DFT results

crystal & system & method & remark & result \\
\hline
Ni at the coincidence interface of Rh(111) with N-terminated wurtzite AlN(000-1) & one solute atom per 0.75 nm², matched at 4:3 surface cells, rotated by 30°, AlN strained by -0.1% and -0.1% & PBEsol & the same calculation in r2SCAN missed its lab check; an idealized interface, with no sites tried inside the AlN & Rice-Wang change in the work of separation per solute atom (negative if embrittling) (solute on the Rh fracture surface) 0.28 eV \\
sigma-5 (210)[001] symmetric tilt grain boundary in fcc Cu with Pt impurity & one impurity atom per 0.86 nm² & r²SCAN & only its sign was checked against measurements & Rice-Wang change in the work of separation per solute atom (negative if embrittling) (solute at its most stable site on either fracture surface) 0.23 eV; change in the work of separation per area (solute at its most stable site on either fracture surface) 0.04 J/m² \\